DFT results

L12 AlCu3(110) surface, outermost layer a half-occupied layer of Cu, subsurface CuAl / DFT-r2SCAN / displacement of surface copper atoms away from the middle of the slab -0.23 angstrom
HfO2 in Pca21, W on Hf's site / DFT-HSE06 / metastable (-/2-) defect level above the top of the valence band 5.24 eV / metastable (-/2-) defect level below the bottom of the conduction band 0.85 eV / metastable (2-/3-) defect level above the top of the valence band 5.11 eV / metastable (2-/3-) defect level below the bottom of the conduction band 0.98 eV